{"compound": "potassium sodium gallium telluride KNaGa2Te4", "space_group": "No. 97", "system": "+2% axial strain in the [110] direction", "method": "MACE-MPA-0 (machine-learned potential)", "total energy per atom referenced to zero strain [meV per atom]": 0.887, "uniaxial normal stress (compression negative) [GPa]": 0.435}
{"compound": "BiSbS3", "system": "ultrathin sheet, biaxially strained in plane by +6%", "method": "DFT (PBE)", "total energy per atom referenced to zero strain [meV per atom]": 52.01, "average in-plane stress σ2D (+ tensile, − compressive) [N/m]": 4.526}
{"compound": "SnCdTe2", "space_group": "R3m", "system": "+4.5% shear strain between [1-100] and [11-20]", "method": "optB88-vdW", "total energy per atom referenced to zero strain [meV per atom]": 2.656, "shearing stress (τ) [GPa]": 0.502}
{"compound": "CdI2-type MgBr2", "space_group": "P-3m1", "system": "-0.5% biaxial strain in the (0001) plane", "method": "PBE+D3(BJ)", "total energy per atom referenced to zero strain [meV per atom]": 0.367, "mean in-plane normal stress in the tension-positive convention [GPa]": -0.377}
{"compound": "Ga3AlN4", "space_group": "P3m1", "system": "-2.25% uniaxial strain along [0001], other dimensions held", "method": "DFT (PBE)", "total energy per atom referenced to zero strain [meV per atom]": 6.833, "uniaxial normal stress (compression negative) [GPa]": -8.361}
{"compound": "Sb3InSe2Te4", "system": "ultrathin sheet, uniaxial strain of -0.75% in the sheet plane, transverse to the shortest primitive vector", "method": "PET-OMat-S (machine-learned potential)", "total energy per atom referenced to zero strain [meV per atom]": 0.224, "σ2D (uniaxial, tensile positive) [N/m]": -0.334}
{"compound": "ScInN2", "space_group": "P4/mmm", "system": "-1% uniaxial strain along [110]", "method": "SevenNet-l3i5+D3(BJ) (machine-learned potential)", "total energy per atom referenced to zero strain [meV per atom]": 1.134, "uniaxial normal stress (compression negative) [GPa]": -3.067}
{"compound": "copper gallium aluminum oxide Cu2GaAlO4", "space_group": "No. 164", "system": "+3% isotropic strain within the (0001) plane", "method": "r2SCAN meta-GGA", "total energy per atom referenced to zero strain [meV per atom]": 18.32, "mean in-plane normal stress in the tension-positive convention [GPa]": 8.900}